Crystal	Space group	System	Theory	Remark	Result
Mg₃PtPd	Cmcm, no. 63	-	r²SCAN+SOC	-	DOS within ~0.2 eV of EF 0.348 states/eV per atom
La₃PtCu(010) surface	C2/m, no. 12	8.1 Å thick film	r²SCAN+D3(BJ)-ATM	-	DOS within ~0.2 eV of EF 0.942 states/eV per atom
CuGaGe	F4̄3m, no. 216	-	r²SCAN+SOC	-	DOS within ~0.2 eV of EF 0.303 states/eV per atom; mean Fermi velocity ⟨vF⟩ 11.23 10⁵ m/s
ScAuCuGa	F-43m	(110) surface, 6.7 Å film	EV93	-	DOS within ~0.2 eV of EF 0.509 states/eV per atom
NbV₂(101̄0) surface	P6₃/mmc, no. 194	4.4 Å thick film	HSE06	-	DOS within ~0.2 eV of EF 0.942 states/eV per atom
Ti₃Co₂Cu	-	(110) film, ca. 8 Å thick, outermost cobalt exchanged for ruthenium	PBEsol	-	DOS within ~0.2 eV of EF 0.925 states/eV per atom
Pt₄Cu₃(100) surface	I4/mmm, no. 139	5.4 Å thick film	PBEsol	-	DOS within ~0.2 eV of EF 1.033 states/eV per atom
Ca4Pd2Au	R-3m	(0001) surface, 8.1 Å film	vdW-DF3-opt1	-	DOS within ~0.2 eV of EF 0.630 states/eV per atom
Rb₂MnCu₂Te₄(001) surface	C2/m, no. 12	9.6 Å thick film	r2SCAN	-	DOS within ~0.2 eV of EF 0.450 states/eV per atom; spin polarization ratio near the Fermi energy 39.58 %; maximum atom-resolved spin moment 4.134 μB
PdCrO₄	Cmmm, no. 65	-	AM05	-	DOS within ~0.2 eV of EF 0.416 states/eV per atom; spin polarization ratio near the Fermi energy 32.95 %; maximum atom-resolved spin moment 1.574 μB
ZrRuCoGa(110) surface	F4̄3m, no. 216	6.5 Å thick film	r2SCAN	doubtful	DOS within ~0.2 eV of EF 0.777 states/eV per atom
LaZrPd₂	-	(110) film, slab thickness of about 7 Å, indexed in the ordered cell, La atoms nearest the surface replaced with Sc	PBEsol	doubtful	DOS within ~0.2 eV of EF 1.040 states/eV per atom
LaTi2Rh2	I4/mmm	(100) surface, 6.4 Å film	PBEsol	-	DOS within ~0.2 eV of EF 1.407 states/eV per atom
SrZnGa₂	Cmcm, no. 63	-	r2SCAN	-	DOS within ~0.2 eV of EF 0.320 states/eV per atom
Pd₈Au₃	-	(100) film, slab thickness ca. 8 Å, Miller indices {510} in the underlying cubic lattice, Ni substitution at the outermost Pd positions	HSEsol	-	DOS within ~0.2 eV of EF 0.391 states/eV per atom; spin polarization ratio near the Fermi energy -41.35 %; maximum atom-resolved spin moment 1.511 μB
TiNbC2	P4/mmm	(110) surface, 8.8 Å film	rev-vdW-DF2	-	DOS within ~0.2 eV of EF 0.259 states/eV per atom
MgRuAs	P-62m	(10-10) surface, 5.8 Å film	HSE06	-	DOS within ~0.2 eV of EF 0.385 states/eV per atom
Ni₆Zn₂C(111) surface	Fm3̄m, no. 225	12.5 Å thick film	PBEsol	-	DOS within ~0.2 eV of EF 0.551 states/eV per atom
PtAl₃(100) surface	Pnma, no. 62	6.8 Å thick film	HSE06	-	DOS within ~0.2 eV of EF 0.111 states/eV per atom
TaNb₂CrN₂(100) surface	P4/nmm, no. 129	9.2 Å thick film	r2SCAN	-	DOS within ~0.2 eV of EF 0.589 states/eV per atom
ScHfRuCo	P4mm, no. 99	-	PBEsol	-	DOS within ~0.2 eV of EF 0.398 states/eV per atom; mean Fermi velocity ⟨vF⟩ 3.765 10⁵ m/s; spin polarization ratio near the Fermi energy -3.11 %; GH 77.62 GPa; Hill Young's modulus EH 201.0 GPa; single-crystal elastic constant C11 301.9 GPa
ordered TaW₀.₅Mo₀.₅(110) surface	P4/mmm, no. 123	9.1 Å thick film	r2SCAN	-	DOS within ~0.2 eV of EF 0.817 states/eV per atom
MoRhPt(110) surface	I4mm, no. 107	9.7 Å thick film	LDA	-	DOS within ~0.2 eV of EF 1.096 states/eV per atom
anti-CdCl2-type Y₂C(112̄0) surface	-	8.9 Å thick film	r2SCAN	-	DOS within ~0.2 eV of EF 0.959 states/eV per atom
ScPtIn₂	Cmcm, no. 63	-	HSE06	-	DOS within ~0.2 eV of EF 0.343 states/eV per atom
Nb₂W₄Mo₃(0001) surface	P3̄m1, no. 164	8.2 Å thick film	WC	-	DOS within ~0.2 eV of EF 0.883 states/eV per atom
La₃Ru₂Cu₄(010) surface	C2/m, no. 12	8.4 Å thick film	r2SCAN	-	DOS within ~0.2 eV of EF 0.372 states/eV per atom
MgPt2Ga	P63/mmc	(10-10) surface, 11.0 Å film	HISS	-	DOS within ~0.2 eV of EF 0.305 states/eV per atom
Hf₃Rh₂PdGaAl₂	Amm2, no. 38	-	LDA	-	DOS within ~0.2 eV of EF 0.489 states/eV per atom
Ir₅Pt	P4/mmm, no. 123	-	r²SCAN+SOC	-	DOS within ~0.2 eV of EF 0.977 states/eV per atom
Pt₅Ni₄	-	(001) film, slab thickness ca. 8 Å, Miller indices {210} in the underlying cubic lattice, Ir substitution at the outermost Ni positions	PBEsol	-	DOS within ~0.2 eV of EF 1.505 states/eV per atom; spin polarization ratio near the Fermi energy -19.01 %; maximum atom-resolved spin moment 0.658 μB
ordered Mg₀.₅Zn₀.₅Hf₂	P4/mmm, no. 123	-	r²SCAN+rVV10	-	DOS within ~0.2 eV of EF 0.649 states/eV per atom